First-principles data

According to DFT-r2SCAN, Eu2Cu2SiGe (P-6m2) has a volume of 21.2 Å³ per atom.

At the DFT-HSE06 level, TiRu2IrAl2 (Cmmm) shows a volume of 13.6 Å³ per atom.

At the DFT-PBEsol level, CuMo5 (Cmmm) shows a volume of 14.9 Å³ per atom.

According to DFT (LDA), Pb4CdTe3Se2 (C2/m) has a volume of 29.0 Å³ per atom.

According to DFT-PBEsol, LaLiSTe (R-3m) (+1.5% biaxial strain in the (10-10) plane) has a volume of 27.1 Å³ per atom.

At the Stillinger-Weber (force field) level, Cd5S3Se2 (I-4m2) shows a volume of 25.9 Å³ per atom.

At the DFT-r2SCAN level, RuPdCuGa (Pmmm) shows a volume of 13.3 Å³ per atom.

At the DFT-PBEsol level, AgIn2AsS2 (I-4m2) (at 1 GPa) shows a volume of 24.9 Å³ per atom.